{"formula": "NaAlSnS₄", "sg": "I-4, #82", "xc": "r2SCAN meta-GGA", "density [g/cc]": 2.74}
{"formula": "La₂ZnAl₃", "sg": "R-3m, #166", "xc": "r2SCAN+rVV10", "density [g/cc]": 5.41, "energy relative to competing phases [meV per atom]": 2, "cohesion energy [eV per atom]": 4.07, "N(EF) [per eV per atom]": 0.46}
{"formula": "BiTe₂", "sg": "P-3m1, #164", "xc": "r2SCAN meta-GGA", "density [g/cc]": 7.57, "energy relative to competing phases [meV per atom]": 142, "cohesion energy [eV per atom]": 2.36, "N(EF) [per eV per atom]": 0.74}
{"formula": "NbWCl₆F₂", "sg": "Imm2, #44", "xc": "r2SCAN+rVV10", "density [g/cc]": 3.73, "energy relative to competing phases [meV per atom]": 133, "cohesion energy [eV per atom]": 4.15}
{"formula": "Au₂InPb₂Bi", "sg": "P-4m2, #115", "xc": "r2SCAN meta-GGA", "density [g/cc]": 11.41, "energy relative to competing phases [meV per atom]": 54, "cohesion energy [eV per atom]": 2.94, "N(EF) [per eV per atom]": 0.41}
{"formula": "Cs₄Na₃Ac₇O₁₄", "sg": "P3m1, #156", "xc": "r2SCAN meta-GGA", "density [g/cc]": 6.68, "energy relative to competing phases [meV per atom]": 40, "cohesion energy [eV per atom]": 5.24}
{"formula": "Ca₂Pd₃Al", "sg": "R-3m, #166", "xc": "r2SCAN meta-GGA", "density [g/cc]": 6.26, "energy relative to competing phases [meV per atom]": -31, "cohesion energy [eV per atom]": 4.16, "N(EF) [per eV per atom]": 0.41}
{"formula": "BaCdO₂", "sg": "Cmcm, #63", "xc": "r2SCAN meta-GGA", "density [g/cc]": 5.78, "energy relative to competing phases [meV per atom]": 144, "cohesion energy [eV per atom]": 4.11}
{"formula": "tin(II) fluoride (SnF₂)", "sg": "Cmcm, #63", "xc": "rev-vdW-DF2", "density [g/cc]": 4.75, "experiment": "SnF2 (monoclinic, C2/c): density 4.87 g/cm³ (single crystal)"}
{"formula": "LiWO₃(OH)·H₂O", "sg": "P2₁, #4", "xc": "r2SCAN+rVV10", "density [g/cc]": 4.95, "energy relative to competing phases [meV per atom]": 26}
{"formula": "Mg₂SeS", "sg": "P-4m2, #115", "xc": "r2SCAN meta-GGA", "density [g/cc]": 2.71, "energy relative to competing phases [meV per atom]": 26, "cohesion energy [eV per atom]": 3.77}
{"formula": "Zr₃CN₂", "sg": "P-3m1, #164", "xc": "DFT (PBEsol)", "density [g/cc]": 7.16, "N(EF) [per eV per atom]": 0.31}